* wurtzite ZnO (P63mc), Sc on Zn's site, charge +1, atom: O with 1 Sc at 2.00 Å and 3 Zn at 2.02 Å, 2.0 Å from the defect: r2SCAN ΔSCF (remark: such values missed their lab check) O 1s binding energy shift with respect to the pristine bulk 0.69 eV, initial-state term of ΔEB(O 1s) (defective minus perfect crystal) 0.67 eV, final-state contribution to the O 1s core-level shift relative to the perfect crystal 0.02 eV